Calculated properties

| Formula | Space group | Functional | Lowest optical phonon at the zone centre (negative if imaginary) [cm⁻¹] |
|---|---|---|---|
| ScRhNiZn | F-43m | PET-OMat-S (machine-learned potential) | 157.2 |